compound  symmetry  case  theory  remark  result  expt.
ordered Hf0.75Ti0.25N  Pm-3m  -  LDA  doubtful: it includes the strain energy of another functional's geometry  formation energy -2.42 eV/atom  -
(110)-oriented D03-ordered triiron aluminide surface  -  6.0 Å film  LDA  -  density of states within about 0.2 eV of the Fermi level 1.045 states/eV per atom; spin polarisation near the Fermi level -45.31 %; largest spin moment on one atom 2.390 μB  -
GeBiSbTe4  -  neutral point defect Bi(Te) (next to 3 Bi) in a sheet, 28-atom cell  PBEsol  doubtful  net spin moment of the cell 0.175 μB; largest spin moment on one atom 0.013 μB  -
ordered Sn0.125Si0.875  R3  -  LDA  -  theoretical gap between filled and empty levels 0.000 eV  -
(010)-oriented PdAuSn8 surface  C222  5.8 Å film  PBEsol  -  surface energy 0.39 J/m2  -
(100)-oriented ordered Sn0.5Si0.5O2 surface  C2  9.9 Å film  PBE+D3  doubtful: the gap is so narrow that the bands may be crossed or inverted  theoretical band gap 0.02 eV  -
MgInAlO4  R3m  Sn substituting for Al, 1 in 4  PBEsol  -  theoretical widest gap near the Fermi level 1.887 eV; theoretical gap between filled and empty levels 0.000 eV  -
C11b Cr2Al  -  -  RPBE  -  theoretical band gap 0.00 eV  -
Mg2ZnO3  P-3m1  neutral point defect Zn(Mg), 24-atom cell, from the pure elements  PBEsol+D3(BJ)  doubtful: it includes the strain energy of another functional's geometry  formation energy 2.84 eV  -
Ga2Al2NP3  Cm  -  LDA  doubtful: it includes the strain energy of another functional's geometry  formation energy -0.56 eV/atom  -
Pb2SSe  R-3m  -  PBE  -  lattice constant a 4.315 Å; lattice constant c 21.14 Å; density 7.677 g/cm³; mean distance to the nearest neighbour 3.033 Å; shortest distance between two atoms 3.013 Å  -
(100)-oriented HgZn4Se4Te surface  Imm2  4.2 Å film  r²SCAN+D4  -  ionization energy 5.72 eV  -
Na2SeO3  P321  neutral Na vacancy (site 2 of 3), 36-atom cell  PBEsol  -  mean outward shift of the defect site's first shell of neighbours 0.165 Å; largest shift of a host atom 0.195 Å  -
TiSiN2O  P2_1  -  PBE+U  -  theoretical widest gap near the Fermi level 2.512 eV; theoretical gap between filled and empty levels 2.512 eV  -
Ni6TlAlN2  P4/mmm  -  PBE  -  formation energy -0.06 eV/atom  -
ordered Ga0.5Al0.5N  Cm  under -3.6% of biaxial strain in the (100) plane ({0001} on the underlying hexagonal axes)  PBE  -  lattice constant a 11.72 Å; lattice constant b 3.060 Å; lattice constant c 5.293 Å  -
Lu2TaAsO8  Cm  -  PBEsol  -  volume 11.9 Å³/atom  -
(11-20)-oriented ordered Li2S0.5Se0.5 surface  R-3m  6.2 Å film  HSE06  -  electron affinity 2.04 eV  -
Rb2Pd3Se4  Fddd  -  PBEsol  -  volume 26.3 Å³/atom  -
PtPdSe2S2  P21/c  neutral S vacancy, 24-atom cell  LDA  -  mean outward shift of the defect site's first shell of neighbours 0.028 Å; largest shift of a host atom 0.488 Å  -
2H beta-gallium selenide  -  sheet, 1 layer  HSE06@PBE  -  electron affinity 3.42 eV  GaSe (phase not stated): electron affinity 3.35 eV
TaNbGa6  C2/m  -  PBE  -  shortest distance between two atoms 2.705 Å  -
alpha-tin  -  point defect P(Sn), 1 in 32  r²SCAN  doubtful  substitution energy 0.64 eV  -
TaW2C3  P-6m2  -  PBEsol  -  volume 10.6 Å³/atom  -